DFT results

hexagonal Lu5In3 [P6_3/mcm, #193], r2SCAN structure by r²SCAN (remark: a lower, magnetic state may exist) -> ballistic conductance per area (across the (0001) plane) 0.311 ×10¹⁵ S/m², ballistic conductance per area (across the (10-10) plane) 0.270 ×10¹⁵ S/m², ballistic conductance per area (across the (11-20) plane) 0.280 ×10¹⁵ S/m², ballistic conductance per area (across the (10-11) plane) 0.309 ×10¹⁵ S/m²